First-principles data

With r2SCAN, we obtain for In₂IrZr₆ (space group No. 189) a bulk resistivity times mean free path along the axis where the product is largest of 26.2 ×10⁻¹⁶ Ω m² and a current spin polarization of 17 %.
With r2SCAN+rVV10, we obtain for Bi₂Y₃Te (space group No. 164) a bulk resistivity times mean free path along the axis where the product is largest of 32.4 ×10⁻¹⁶ Ω m².
With r2SCAN, we obtain for FeHf₆Si₂ (space group No. 189) a bulk resistivity times mean free path along the axis where the product is largest of 27.7 ×10⁻¹⁶ Ω m² and a current spin polarization of 20 %.
Calculations on AlY₄ (space group No. 87) with r2SCAN yield a bulk resistivity times mean free path along the axis where the product is largest of 45.4 ×10⁻¹⁶ Ω m².
Calculations on FeCr₅ (space group No. 65) with r2SCAN yield a bulk resistivity times mean free path along the axis where the product is largest of 53.0 ×10⁻¹⁶ Ω m² and a current spin polarization of -4 %.
Calculations on InZn₄ (space group No. 63) with r2SCAN yield a bulk resistivity times mean free path along the axis where the product is largest of 10.4 ×10⁻¹⁶ Ω m².
Calculations on Au₅Pt₂La₄ (space group No. 10) with r2SCAN yield a bulk resistivity times mean free path along the axis where the product is largest of 21.9 ×10⁻¹⁶ Ω m².
Calculations on Pt₃Sc₄Ge (space group No. 166) with r2SCAN yield a bulk resistivity times mean free path along the axis where the product is largest of 14.5 ×10⁻¹⁶ Ω m².